Calculated properties

* wurtzite AlN with 8.33% Zn and 8.33% Zr on the cation sublattice, (0001) growth plane, +1% biaxial strain, one quasi-random Al40Zn4Zr4N48 simulation cell, free of domain walls: r2SCAN meta-GGA (remark: not checked against measurements) elastic stiffness constant C11 342 GPa, elastic stiffness constant C12 128 GPa, elastic stiffness constant C13 111 GPa, elastic stiffness constant C33 296 GPa, elastic stiffness constant C44 110 GPa
* aqueous cleavage of the Ge-S bond of Ge(OH)3-SGeH3 (a cluster model of sulfur-passivated germanium) by H3PO4, 1 M etchant, 3 more waters treated explicitly, associative channel: LC-ωPBE-D3(BJ)/SMD//B3LYP-D4 (remark: this method missed its lab check; the change with temperature is unreliable) lg(k/s⁻¹) per bond from Eyring theory at 80 °C and c(etchant) = 1 mol/L -1.2, lg(k/s⁻¹) per bond from Eyring theory at 160 °C and c(etchant) = 1 mol/L -0.7